{"compound": "one Pt atom on free-standing graphene with a six-atom hole (one ring) whose 6 rim atoms each carry one H", "method": "RPBE on r2SCAN+rVV10 geometries", "remark": "not checked against measurements", "penetration barrier through the sheet from the landing site [eV]": 1.13}